Calculated properties

Crystal	Space group	System	Theory	Remark	Result
monoclinic hafnia	No. 14	silicon–copper defect pair (Si_Hf–Cuᵢ), charge +2, spin 1/2, about C1 symmetry, nucleus: Hf with 7 O at 2.04 to 2.26 Å, 3.97 Å from the atom with the most spin	hybrid DFT (HSE06)	hardly checked against measurements for such a metal; the isotropic part lacks core polarization	hafnium-177 hyperfine interaction tensor eigenvalue closest to zero 1.92 MHz; ¹⁷⁷Hf principal hyperfine coupling constant (middle by magnitude) 1.98 MHz; ¹⁷⁷Hf HFC principal value A_ii (greatest in magnitude) 4.26 MHz
bond scission in CH₃* yielding CH₂* + H* on Si-terminated NiSi₂(111) after adsorption of an additional 15.6 Si atoms nm⁻²	-	1.15 nm² cell	rev-vdW-DF2	this method missed its lab check on clean surfaces' barriers; the barrier may be too high, as the path starts above the reactants' lowest state; the surface itself rearranges	transition-state destabilization relative to the clean surface, both energies referenced to the gas (positive = less stable) 0.28 eV
indium gallium oxide (amorphous, 1 In per 1 Ga)	-	In atom (bonded to 5 O at 2.07 to 2.28 Å), defect-free, quenched sample 7	LAK on r2SCAN geometries	such values missed their lab check, which had only other elements; a learned potential made the glass	¹¹⁵In NQCC (C_Q) 156 MHz
gaseous Zr(OMe)4(NCMe)	-	name: (acetonitrile)tetramethoxozirconium	binary-encounter-Bethe (BEB) theory on G0W0 levels//ωB97X-D3(BJ)	not checked against measurements	k_iz (Maxwellian, T_e = 2 eV) 8.9e-16 m³/s; k_iz (Maxwellian, T_e = 3 eV) 6.8e-15 m³/s; k_iz (Maxwellian, T_e = 5 eV) 4.2e-14 m³/s; k_iz (Maxwellian, T_e = 10 eV) 2.2e-13 m³/s
MgZn₃Se₄	No. 215	oxygen in an interstitial position (Oᵢ), an ordered alloy	r2SCAN with HSE06 band edges	a lower state may be missing; such peaks were too low in GaN	peak emission energy E_em for electron capture at charge +1 (if radiative) 2.04 eV
indium zinc oxide (amorphous, 1 In per 5 Zn)	-	hydroxyl's O at interstitial H (charge +1)	HSE06 ΔSCF on r2SCAN geometries	a learned potential made the glass; without the cell's charged background, about 0.2 eV higher per unit of positive charge; some sites include a lasting rearrangement of the glass	O 1s XPS binding-energy shift from the element's mean in the defect-free film (27-site average) 1.52 eV; O 1s core-level binding energy shift relative to the O average in the defect-free film (minimum over 27 sites) 0.79 eV; shift in O 1s core-electron binding energy (ΔCEBE) from the O average of the film without defects, maximum of 27 sites 2.57 eV; ΔE_B(O 1s) averaged over the 6 sites with a first coordination shell of 1 In and 2 Zn, measured from the mean O value in the film without defects 1.57 eV; avg. ΔBE(O 1s) (19 sites bonded to 3 Zn, vs. mean O BE of the defect-free film) 1.56 eV
Si–Si cleavage step in silicon wet etching by aqueous OH⁻ with N(CH₃)₄⁺ (cluster model Si(SiH₃)₂F-SiH₃)	-	3 further explicit waters, etchant at 1 mol/L, its parts already together, associative path	LC-ωPBE-D3(BJ)/SMD//B3LYP-D4	this method missed its lab check	ΔG‡(25 °C, largest rise from reactants or any earlier minimum) 40.8 kJ/mol; decadic logarithm of the Eyring–Polanyi rate per bond in s⁻¹ at 25 °C with the pre-formed etchant complex at 1 mol dm⁻³ 5.6
second transition state in the aqueous oxidation of the Si-Si bond of Si(OH)2-Si on an edge of a ten-atom cage cut from silicon and capped with H, as on a (100) face (a cluster model of silicon) by H2O2 with HCl	-	3 further explicit waters, etchant at 1 mol/L, its parts already together, multistep oxidation; at this point: H transfer	ωB97M-V/SMD//B3LYP-D4	-	Si(central)–Si(leaving) Wiberg index 0.91; charge of the central Si in Knizia's intrinsic atomic orbital scheme 1.08 e; IAO charge q(Si) of the leaving atom -0.03 e
the reaction PtF6* + Si(CH3)3* → PtF5* + SiF(CH3)3* on Pt(111)	-	-	r2SCAN+rVV10//rev-vdW-DF2	the same calculation in rev-vdW-DF2 missed its lab check; the saddle is only one stage's, and another may be higher; a lower minimum lies just before the saddle; DFT didn't follow the whole path	transition-state energy relative to the separately adsorbed reactants 0.70 eV
a single Fe adatom at a B step (with a triangular microfacet) of Au(111)	-	-	RPBE	the same calculation in r2SCAN+rVV10 missed its lab check on metal adatoms	adatom binding energy at the foot of the step, relative to the free atom (negative if bound) -3.112 eV
Ia-3 phase of In₂O₃ with selenium incorporated at 3.12% of its indium sites (9.5×10²⁰ dopants per cm³)	-	periodic array of neutral dopants, site beside 6 O, at the undoped r2SCAN lattice, site symmetry 1, no spin-orbit coupling	DFT (r2SCAN)	the same calculation in HSE06 missed its lab check; another form is close in energy, and other methods may prefer it	band-filling shift of the absorption edge for as many electrons in the rigid bands of the dopant-free host 1.221 eV; m*_e,opt of the undoped host in the RBA at matched carrier density 0.389 m_e; unscreened plasma energy of the undoped host in the rigid-band approximation at the same electron concentration 1.84 eV
4 layers of GaS stacked AbbA CaaC AccA CaaC (anion sites in capitals)	-	sites lettered from the bottom, anions in capitals	DFT (LDA)	not checked against measurements; the LDA lacks long-range dispersion	interlayer binding energy per unit area per interface 8.46 meV/Å^2
corundum (aluminum oxide)	-	hydrogen atom occupying an oxygen lattice site (HO), charge -2, 1 unpaired electron, H relaxed off the site, like an interstitial beside a vacancy, no free-carrier scattering, 1e20 defects/cm³, averaged over directions	r2SCAN + T-matrix and Boltzmann transport	this method missed its lab check on dopants that give free carriers; leaves out scattering by the defect's spin or reorientation	phonon thermal conductivity at room temperature with the defect's mass mismatch but unchanged force constants 39.1 W/m-K
V_GaH_2 complex near the Al₂O₃/GaN(0001) interface	-	0.8 Å into the GaN from interface 1, the Ga face, (0001), of GaN against Al2O3	DFT (r2SCAN)	one site in one model; includes a wider rearrangement of the stack; not checked against measurements	binding energy (positive if bound) relative to 2 separate atoms of interstitial H 5.1 Å into the GaN (Fermi level at the CBM of GaN) 6.97 eV
C	Fd-3m	Au on C's site, charge 0, spin 3/2, about Td symmetry, nucleus: C with 4 C at 1.49 to 1.56 Å, 2.59 Å from the atom with the most spin, mean of 12 alike	hybrid DFT (HSE06)	-	¹³C isotropic hyperfine parameter a_iso -4.06 MHz; dipolar part of the ¹³C hyperfine interaction, (A∥ − A_iso)/2 0.53 MHz; integrated spin magnetization in the atom's Voronoi volume 0.009 electrons; s-orbital spin population in the atom's PAW sphere -0.002 electrons; PAW-sphere p spin population of the atom -0.007 electrons
(100)-oriented Si₀.₅Ge₀.₅ with a bare surface (tilted dimers, p(2×2) superstructure)	-	surface Si atom (bonded to Si and Ge, and to O of the adsorbate; 0.6 Å below the adsorbate-free surface's top heavy atom) beside reacted O3 (split into 3 × O (on Si)), coverage 0.82 per nm²	r2SCAN ΔSCF on r2SCAN+rVV10 geometries	one random arrangement of the alloy; other products may be lower	Si 2p3/2 initial-state shift vs. the substrate line 1.00 eV
AlH(CH₃)₂* → AlH(CH₃)* + CH₃* over Al₃Sc(111) terminated by Al and Sc, acac precoverage 2.5 nm⁻²	-	2.03 nm² cell, acac: acetylacetonate	RPBE//rev-vdW-DF2	the clean surface's cell may differ in width	transition-state destabilization relative to the clean surface, both energies referenced to the gas (positive = less stable) 0.19 eV
amorphous In-Ga-Zn oxide (In:Ga:Zn = 1:2:1)	-	O atom (bonded to 2 In, 1 Ga and 1 Zn; 2.98 Å from the defect) at interstitial H (charge -1; as a hydroxyl; nearest metals In at 2.6 Å, In at 2.6 Å, Ga at 2.7 Å, Ga at 2.8 Å and Ga at 3.0 Å)	DFT (r2SCAN)	not checked against measurements; a learned potential made the glass; metals trap two of the electrons, and in HSE06 such forms are almost never as stable as charge +1; includes a lasting rearrangement of the glass; without the cell's charged background, about 0.2 eV higher per unit of positive charge; with the core hole its sign may differ	initial-state contribution to the O 1s binding energy shift from the average over O atoms in the defect-free film 0.02 eV; initial-state oxygen 1s core-electron binding energy minus that of the same atom without the defect 0.21 eV
bare CoSi₂(111) slab whose topmost trilayer is Si–Co–Si	-	C atom (in C8H21N2Si; bonded to 3 C and N; C-C 1.52 to 1.53 Å, C-N 1.52 Å) of reacted SiH2(NHtBu)2 (split into C8H21N2Si (on Co and Si) and H (on Co and Si)), coverage 0.91 per nm²	r2SCAN ΔSCF on r2SCAN+rVV10 geometries	not checked against measurements; other products may be lower	core-level C 1s binding-energy shift (relative to C bonded to N and 3 C in gaseous SiH2(NHtBu)2, after adding the adsorbate-free surface's work function) -0.01 eV
antimony(III) telluride (Sb₂Te₃)	-	tellurium recoil atom, tetradymite structure, bonded to 6 Sb, 140-atom cell at 0 K, at r2SCAN+rVV10's lattice, kicked along [-0.35 1 -0.65 0.03], 36° from pointing at a bonded neighbour, on a line that passes 0.9 Å from the Te atom 4.2 Å ahead	r2SCAN molecular dynamics	-	peak kinetic energy of the most energetic secondary recoil for a primary recoil of 6.91 eV 1.5 eV; peak kinetic energy of the most energetic secondary recoil for a primary recoil of 9.95 eV 2.1 eV; peak kinetic energy of the most energetic secondary recoil for a primary recoil of 10.9 eV 2.3 eV; peak kinetic energy of the most energetic secondary recoil for a primary recoil of 11.9 eV 2.5 eV
IM3 in the aqueous-phase attack of H₃PO₄ on the Ta-O bond of TaO(OH)₂-OTaO(OH)₂ (Ta₂O₅ cluster model)	-	6 further explicit waters, etchant at 1 mol/L, a path on which the metal first binds the new group; at this point: with the bond whole and a new group other than water on the metal	ωB97M-V/SMD//B3LYP-D4	-	Wiberg bond order (WBO) of the tantalum–oxygen bond to the leaving group 0.27; charge of the central Ta in Knizia's intrinsic atomic orbital scheme 2.01 e; IAO charge q(O) of the leaving atom -0.70 e
reaction Ni(dmap)2* → Ni(CH3N(CH3)CH2C(CH3)O)(dmap)* + H* on Ni/Si-terminated NiSi(111) precovered with 2.6 Si per nm²	-	1.54 nm² cell, dmap: 1-dimethylamino-2-propoxide	harmonic transition-state theory on r2SCAN+rVV10//rev-vdW-DF2	the same calculation in rev-vdW-DF2 missed its lab check on clean surfaces' barriers; the barrier may be too high, as the path starts above the reactants' lowest state; may be too fast, as any rise to the separated fragments isn't counted	log10 k_f(200 °C) in s⁻¹ 2.4; log10 k_f(300 °C) in s⁻¹ 4.3; log10 k_f(400 °C) in s⁻¹ 5.6; log₁₀ of the surface reaction probability per collision from the gas phase at 300 °C 0.0
isolated AlN(0001) slab of 7 cation planes built from the P6_3mc wurtzite phase	-	2×2 cell, with 3 × (OH⁻ added on the positive face and H⁺ added on the negative face), doped with 1 Ga for Al per 33 Å² cell, dopants in the middle layers	PBEsol on r2SCAN+rVV10 geometries	not checked against measurements	solution energy (taking up wurtzite GaN and giving off wurtzite AlN) 0.039 eV per Ga
gaseous YCl2(NHtBu)	-	name: (tert-butylamido)dichloroyttrium	ωB97X-D3(BJ)	-	Hirshfeld atomic charge of Y 0.82 e; Hirshfeld q_min(Cl) -0.33 e; highest q_Hirshfeld among the Cl atoms -0.32 e; Hirshfeld charge on the t-butylamido ligand -0.17 e
gaseous Co(Me-amd)2	-	Me-amd: N,N'-dimethylacetamidinate	r2SCAN-D4//ωB97X-D3(BJ)	-	E(S = 1/2) − E(S = 3/2) 2.8 kJ/mol
indium gallium oxide (amorphous, 1 In per 5 Ga)	-	O atom (neighbours Ga at 1.83 Å (which has 4 O), Ga at 1.92 Å (5 O), Ga at 2.05 Å (5 O)), defect-free, quenched sample 1, 1 eV broadening, energy scale calibrated to ZnO's measured peak	r2SCAN with a full core hole	not checked against measurements; a learned potential made the glass	X-ray absorption cross-section σ at O K-edge peak 1 of 2 1.25 Mb; O K-edge absorption cross section at the 2nd of 2 peaks 0.63 Mb
β-Si₃N₄(0001) with surface densities of 6.0 nm⁻² for NH₂ and 6.0 nm⁻² for NH	-	band of the N-H stretch of weakly hydrogen-bonded NH2 bonded to Si (one mode per cell) at the reacting site after the step N-H* + HfI4 → N-HfI3* + HI, 1.5 nm² cell	rev-vdW-DF2	such values missed their lab check in r2SCAN+rVV10; the product may have lower forms	harmonic wavenumber 3315 1/cm
the Σ27 (115)[1-10] symmetric tilt grain boundary in bcc Ta	-	-	r2SCAN + Landauer transport	this method missed its lab check; may depend on the cell's size	resistance-area product 1.09 fΩ m²; mean probability of electron backscattering at the interface 65.7 %; Landauer conductance divided by cross-sectional area 0.6047 ×10¹⁵ S/m²
amorphous InGaZnO4 with 6.9 OH per nm²	-	Cl atom (in Cl2Zr; bonded to Zr) of the adsorbed product of the step O-H* + O-ZrCl3* → (O)2ZrCl2* + HCl (earlier: ZrCl4 binds at O-H and loses Cl as HCl), coverage 0.86 per nm²	PBEsol ΔSCF on r2SCAN+rVV10 geometries	not checked against measurements; one small patch, and a learned potential made the glass; the surface is metastable, as it has a lower form; the product may have lower forms	Cl 2p3/2 core-level shift (CLS) from the line of Cl bound to Zr in gas-phase ZrCl₄ -3.32 eV
exchange reaction Hf(C₂H₅)Cl₃(g) + Zn(C₂H₅)₂(g) → Hf(C₂H₅)₂Cl₂(g) + Zn(C₂H₅)Cl(g)	-	-	r2SCAN-D4//ωB97X-D3(BJ)	not checked against measurements	molar reaction enthalpy Δ_rH at T = 298 K 37.7 kJ/mol
additional molybdenum atom in the amorphous TiO₂ matrix	-	charge +6, mean over cells	PBEsol on r2SCAN geometries	not checked against measurements; a learned potential made the glass; a saddle is unconfirmed; a lower path may be missing	energy barrier to migrate 10 Å from the most stable site 3.76 eV
bare (10-10) face of AlN	-	I atom (bonded to Si) of intact adsorbed SiH2I2, coverage 1.08 per nm²	PBEsol ΔSCF on r2SCAN+rVV10 geometries	not checked against measurements; at best metastable, as a reacted form is lower	I 3d5/2 core-level shift (CLS) from the line of I bound to Si in gas-phase SiH₂I₂ -1.44 eV